Be2 N3 P1 (#36), electrons
functional: r²SCAN with spin–orbit coupling
(S²σ/τ)_max at T = 300 K subject to abs(S) ≥ 100 μV/K: 3.3 ×10¹⁰ W/(m K² s)